Simulation summary

reaction Ti(NH2)F* + H* → Ti(NH2)* + HF* on the N/Ti-terminated TiN(100) surface; optB88-vdW//rev-vdW-DF2 (remark: the same calculation in rev-vdW-DF2 missed its lab check; freeing the products takes more than this barrier; a much lower path may exist; a reactant or product has no intact minimum); energy barrier measured from the isolated adsorbed reactants: 2.68 eV
CHC* dissociation into CH* and C* on the Al/Rh-terminated RhAl(110) surface; rev-vdW-DF2; r‡(C–C), breaking bond: 2.21 Å; rigid-slab imaginary frequency at the first-order saddle point, given as a positive number: 270 cm⁻¹; net charge on the adsorbate at the saddle point (Bader partitioning): -1.81 e; ZPE correction to the forward barrier: -0.06 eV